| crystal | space group | theory | enthalpy of mixing ΔH_mix from the Cm end members MgCd3Zn2S6 and MgCd3Zn2Te6 [meV/atom] | direction-averaged hole mass m_h (harmonic mean) [mₑ] |
|---|---|---|---|---|
| MgCd3Zn2Te5S | Cm | PBEsol | 42.38 | 0.212 |